First-principles data

DFT (r2SCAN) gives monoclinic Ba2NiPtO6 in P2_1/m, #11 a formation enthalpy of -1.84 eV/atom.
DFT (r2SCAN) gives DyRuSi2 in Cmcm (remark: 4f moments left out) a magnetization M of 0.00 μB per atom.
r²SCAN+rVV10 gives the (33-1) surface of B3AsP2 in Cc a surface energy σ of 2.13 J m-2.
PBE0 gives monoclinic MgBe2(PO4)2 in C2/c, #15 a magnetization M of 0.00 μB per atom.
r²SCAN+U predicts that angelellite (Fe4O3(AsO4)2) in P-1 has a magnetisation μ0M of 0.00 T and a lowest energy among non-FM spin configurations, referenced to FM of -143 meV per magnetic atom.
DFT (r2SCAN) predicts that triclinic YBiSc2(BO3)4 in P1, #1 has an energy gain on self-trapping of an excess electron of 1.31 eV, a depth of the electron polaron state below the conduction band minimum of 2.99 eV and an electron self-trapping energy at a metal or metalloid site of 1.31 eV.
r²SCAN+U gives tetragonal Pb2MnO6 in P4_2/mnm, #136 a mass density of 8.46 g/cm^3 and a ΔE vs. competing phases of 69 meV/atom.
HSE06, with the vacuum from r²SCAN+rVV10 predicts that a (010) slab of orthorhombic SbO(AsO4) in P2_12_12_1, #19 has a depth of the HSE06 conduction band edge below the vacuum level at the most stable surface of 6.67 eV.
r²SCAN+rVV10 predicts that tetragonal CsLiZn10Al2 in I4/m, #87 has a bulk modulus of 70 GPa.
DFT (r2SCAN) predicts that orthorhombic La4Zn3O9 in Pnma, #62 has a formation enthalpy of -2.86 eV/atom.
DFT (r2SCAN) gives a (013) slab of orthorhombic HfCoAs in Pnma, #62 (without spin polarization) an electron work function of 3.99 eV.
DFT (r2SCAN) predicts that tetragonal BaMgSbF in P4/nmm, #129 has a volume of 26.1 Å3/atom.